DFT results

Crystal & Space group & Case & Functional & Remark & Result & expt. \\
\hline
AuZr8 & I4/mmm, tetragonal & (1 0 0) slab, 9.6 Å film & hybrid DFT (HSE06) & - & theoretical band gap 0.0 eV & - \\
CrPd6In & Pmmm & - & PBEsol+DMFT & - & largest local d moment surviving at long times in the paramagnet 4.099 Bohr magnetons; highest instantaneous on-site magnetic moment of the d electrons 4.228 Bohr magnetons & - \\
Au5Ta & Amm2, orthorhombic & substitutional Mo on the Ta site, 1 in 6 & hybrid DFT (HSE06) & - & substitution energy 1.0 eV & - \\
Co2Sc5 & C2/c, monoclinic & (0 0 1) slab, 9.5 Å film & DFT (r2SCAN) & - & surface energy γ 1.5 J m-2 & - \\
Zn2EuSi2 & Fmmm, orthorhombic & - & PBEsol+D3(BJ)+U & - & density of states within about 0.4 eV of the Fermi energy 0.267 states/eV per atom; spin polarisation near the Fermi level 14.10 %; largest atomic spin magnetic moment 6.706 Bohr magnetons & - \\
AlInMgTe4 & I-4, tetragonal & substitutional Pb on the In site, 1 in 5 & LAK & doubtful: it includes the strain energy of another functional's geometry & substitution energy 1.2 eV & - \\
alpha-PbO2 & Pbcn & Al substituting for Pb, 1 in 8 & hybrid DFT (HSE06) & - & theoretical largest energy gap near the Fermi level 0.654 eV; theoretical gap between the highest occupied and lowest unoccupied levels 0.654 eV; total spin magnetic moment of the cell 1 Bohr magnetons; largest atomic spin magnetic moment 0.493 Bohr magnetons & undoped PbO2 (β, P42/mnm): optical gap = 1.7 eV \\
delafossite PdCoO2 & R-3m & Li substituting for Co, 1 in 7 & DFT (PBEsol) & doubtful & substitution energy -1.0 eV & - \\
MgCa3S3O & Amm2, orthorhombic & - & DFT (PBEsol) & - & compression modulus 60 GPa & - \\
Sc2MgB6 & P6/mmm, hexagonal & - & HSE03 & - & volume 10 Å³ per atom & - \\
Mo2SSeTe2 & - & Bi substituting for Se in a sheet, 1 in 6 & HSE12 & doubtful & E_vac − E_VBM 5.7 eV & - \\
Sb2S3 & P21/c, monoclinic & substitutional Si on the Sb site (site 1 of 2), 1 in 16 & r²SCAN+D3(BJ) & - & total spin magnetic moment of the cell 1 Bohr magnetons; largest atomic spin magnetic moment 0.252 Bohr magnetons & - \\